formula, space group, case, functional, remark, E_f [eV/atom]
Pb6S3SeTe2, "C2/m, monoclinic", -, rev-vdW-DF2, -, -0.61
HgZn5S3Te3, "P3m1, trigonal", -, PET-MAD-S 1.6 (machine-learned potential), -, -0.61
BiLiO3, "R-3c, rhombohedral", -, MACE-MPA-0+D3(BJ) (machine-learned potential), -, -1.43
WTiSi4, "Amm2, orthorhombic", -, PW91, doubtful: it includes the strain energy of another functional's geometry, -0.17
Bi3Ga2In, "P3m1, trigonal", -, GGA-PBEsol, -, 0.07
Sn2GeSiO8, "Cmmm, orthorhombic", -, LDA, doubtful: it includes the strain energy of another functional's geometry, -2.13
Mn4IrSi7, I-4m2, -, GGA-PBE, -, -0.22
NbSbBr, R3m, -, PBE+D3(BJ), -, -0.37
ordered Mg0.125Zn0.875S, "P3m1, trigonal", -, GGA-PBE, -, -0.88
Ga2Te3, -, sheet, r²SCAN, -, -0.19
ordered Sn0.25Si0.75S2, "Pmmm, orthorhombic", -, MACE-MPA-0 (machine-learned potential), -, -0.19
ordered Sn0.25Si0.25Ge0.5, "P-4m2, tetragonal", -, GGA-PBE, -, 0.08
GaTaCGe, R3m, -, revPBE, doubtful: it includes the strain energy of another functional's geometry, 0.53
ZnTl3Cl5, "I4/mcm, tetragonal", -, GGA-PBE, doubtful: it includes the strain energy of another functional's geometry, -1.09
CaGe2, "I4/mmm, tetragonal", -, PBE+D3(BJ), doubtful: it includes the strain energy of another functional's geometry, -0.37
Ni3BaCs4F12, "R-3m, rhombohedral", -, PBE+U, -, -2.90